First-principles data

r2SCAN+rVV10 run on rhombohedral Pt3Ge (space group R-3c), spin polarization neglected finished: E_form = -0.30 eV per atom
HSE06+D3 run on tetragonal AgPbOBr (space group P4/nmm) finished: E_form = -0.65 eV per atom